crystal & symmetry & case & functional & remark & result \\
\hline
Sr$_2$Rh$_3$Sb$_4$ (001) & Fmmm & film 19.9 angstroms in thickness & r²SCAN+SOC & - & WF 3.58 eV \\
CdSbI & P2$_1$/m & 2D slab, 1-layer-thick film & HSE06+D3(BJ) & - & theoretical min. direct gap 1.005 eV \\
NaCNS (010) & Pnma & film 10.0 angstroms in thickness & PBEsol & - & E$_{vac}$ − E$_{CBM}$ 1.62 eV \\
BaSiTe$_3$ (100) & P-1 & film 5.6 angstroms in thickness & PBEsol & - & surface formation energy 0.12 J m-2 \\
Ba$_4$Bi$_2$S & C2/m & - & HSE06 & doubtful & average electron effective mass 0.17 m_e \\
Al$_5$N$_4$As & Cm & O$_{\mathrm{N}}$ center (site 1 of 2), 1 out of 12 & r2SCAN & - & lattice constant a 5.513 Å; b 17.27 Å; unit-cell edge length c 3.124 Å; avg. dopant–NN distance (4 neighbors) 2.052 Å; relative change in volume per atom 1.262 % \\
Ga$_2$AlP$_2$As & P1 & neutral V$_{\mathrm{P}}$ center (site 4 of 4), 24-atom supercell & r²SCAN-L & - & theoretical E$_{LUMO}$ − E$_{HOMO}$ 0.000 eV \\
Ti$_2$NbSn (001) & Cmcm & film 7.1 angstroms in thickness & r2SCAN & - & average DOS within approximately ±0.2 eV of the Fermi level 1.171 states/eV per atom \\